Formula, Case, Theory, Remark, ⁷¹Ga QCC (C_Q) [MHz]
amorphous In-Ga oxide (In:Ga = 1:2), "Ga atom (bonded to 5 O; 2.78 Å from the defect) at interstitial H (charge +1; as a hydroxyl; nearest metals Ga at 2.4 Å, Ga at 2.4 Å, Ga at 2.7 Å, Ga at 2.8 Å and Ga at 3.0 Å)", HSE06 on r2SCAN geometries, such values missed their lab check; a learned potential made the glass; includes a lasting rearrangement of the glass, 22.7